Computed values

isotropic Eliashberg theory in r2SCAN run on LiSc3S4 (Cmmm) finished: isotropic Eliashberg T_c (r2SCAN, SOC-corrected where applicable) = 0.5 K
isotropic Eliashberg theory in r2SCAN run on La2Rh6B (Fm-3m) finished: isotropic Eliashberg T_c (r2SCAN, SOC-corrected where applicable) = 0.2 K
isotropic Eliashberg theory in r2SCAN run on La6Si2Zn (Immm) finished: isotropic Eliashberg T_c (r2SCAN, SOC-corrected where applicable) = 1.0 K
isotropic Eliashberg theory in r2SCAN run on BaRh2Zn3 (P6/mmm), spin-orbit: if heavy finished: isotropic Eliashberg T_c (r2SCAN, SOC-corrected where applicable) = 0.0 K
isotropic Eliashberg theory in r2SCAN run on Ba4LaO5 (I4) finished: isotropic Eliashberg T_c (r2SCAN, SOC-corrected where applicable) = 0.0 K
isotropic Eliashberg theory in r2SCAN run on AgBa6Pd2 (P-31m) finished: isotropic Eliashberg T_c (r2SCAN, SOC-corrected where applicable) = 0.0 K
isotropic Eliashberg theory in r2SCAN run on Ba2Pd7 (R-3m) finished: isotropic Eliashberg T_c (r2SCAN, SOC-corrected where applicable) = 0.0 K
isotropic Eliashberg theory in r2SCAN run on CNZr2 (R-3m) finished: isotropic Eliashberg T_c (r2SCAN, SOC-corrected where applicable) = 2.4 K
isotropic Eliashberg theory in r2SCAN run on C5Zr8 (R-3m) finished: isotropic Eliashberg T_c (r2SCAN, SOC-corrected where applicable) = 0.0 K
isotropic Eliashberg theory in r2SCAN run on As3SeZr2 (P4mm) finished: isotropic Eliashberg T_c (r2SCAN, SOC-corrected where applicable) = 0.0 K
isotropic Eliashberg theory in r2SCAN run on SrNiSi3 (I4mm) finished: isotropic Eliashberg T_c (r2SCAN, SOC-corrected where applicable) = 0.8 K
isotropic Eliashberg theory in r2SCAN run on Ag5Al6 (C2/m), spin-orbit: if heavy finished: isotropic Eliashberg T_c (r2SCAN, SOC-corrected where applicable) = 0.3 K
isotropic Eliashberg theory in r2SCAN run on AgY (Pm-3m) finished: isotropic Eliashberg T_c (r2SCAN, SOC-corrected where applicable) = 0.0 K
isotropic Eliashberg theory in r2SCAN run on Ba2Ga (I4/mmm) finished: isotropic Eliashberg T_c (r2SCAN, SOC-corrected where applicable) = 0.2 K
isotropic Eliashberg theory in r2SCAN run on Ba7Pd5 (C2/m) finished: isotropic Eliashberg T_c (r2SCAN, SOC-corrected where applicable) = 0.0 K
isotropic Eliashberg theory in r2SCAN run on Ru3Sc5 (P6_3/mcm) finished: isotropic Eliashberg T_c (r2SCAN, SOC-corrected where applicable) = 2.2 K
isotropic Eliashberg theory in r2SCAN run on AsS3Sc4 (I4/mmm) finished: isotropic Eliashberg T_c (r2SCAN, SOC-corrected where applicable) = 1.6 K
isotropic Eliashberg theory in r2SCAN run on AsS2Tm3 (Immm) finished: isotropic Eliashberg T_c (r2SCAN, SOC-corrected where applicable) = 0.4 K
Eliashberg theory (on r2SCAN's linear response, with PBEsol's spin-orbit correction) run on Au3Hf2Pd (P4mm), spin-orbit: if heavy finished: isotropic Eliashberg T_c (r2SCAN, SOC-corrected where applicable) = 0.0 K, anisotropic Eliashberg Tc with the r2SCAN functional (incl. SOC correction, if any) = 0.0 K, λ = 0.213, logarithmic average phonon frequency ω_log = 10.6 meV, Sommerfeld constant from r2SCAN with any spin-orbit coupling correction included = 3.70 mJ/(mol K²), λ × mean-squared phonon energy from r2SCAN (SOC correction included, if any) = 32 meV²
isotropic Eliashberg theory in r2SCAN run on Ga12Ru (Im-3m) finished: isotropic Eliashberg T_c (r2SCAN, SOC-corrected where applicable) = 0.4 K
isotropic Eliashberg theory in r2SCAN run on CrB-type yttrium monosilicide finished: isotropic Eliashberg T_c (r2SCAN, SOC-corrected where applicable) = 0.0 K
isotropic Eliashberg theory in r2SCAN run on D019 Ti3In (P63/mmc) finished: isotropic Eliashberg T_c (r2SCAN, SOC-corrected where applicable) = 0.0 K
Eliashberg theory (on r2SCAN's linear response, with PBEsol's spin-orbit correction) run on B6Hf3Ta2 (Cmmm), spin-orbit: if heavy finished: isotropic Eliashberg T_c (r2SCAN, SOC-corrected where applicable) = 0.0 K, anisotropic Eliashberg Tc with the r2SCAN functional (incl. SOC correction, if any) = 0.0 K, λ = 0.25, logarithmic average phonon frequency ω_log = 30.7 meV, Sommerfeld constant from r2SCAN with any spin-orbit coupling correction included = 7.22 mJ/(mol K²), λ × mean-squared phonon energy from r2SCAN (SOC correction included, if any) = 528 meV²
isotropic Eliashberg theory in r2SCAN run on Sc3Ge7 (Cmmm) finished: isotropic Eliashberg T_c (r2SCAN, SOC-corrected where applicable) = 1.4 K
isotropic Eliashberg theory in r2SCAN run on Ni6Pr12Zn (Im-3) finished: isotropic Eliashberg T_c (r2SCAN, SOC-corrected where applicable) = 1.7 K